Q: What does rev-vdW-DF2 give for a neutral Te vacancy (site 2 of 3) in Mo2STe3 (P3m1) (24-atom cell)?
A: The calculated gap between filled and empty levels is 0.161 eV.

Q: What does N12 give for a neutral Sb vacancy (site 5 of 7) in InGa3Al3Sb7 (P1) (28-atom cell)?
A: The calculated gap between filled and empty levels is 0.000 eV.

Task: estimate the HSEsol result for neutral Ga_In (next to 3 As and 1 Sb) in In2Ga3AsSb4 (Cm) (30 atoms/cell).
Answer: calculated gap between filled and empty levels 0.068 eV

Q: What does PBEsol+D3(BJ) give for Cu2CdGeS2Te2 (Fmm2)?
A: The calculated gap between filled and empty levels is 0.000 eV.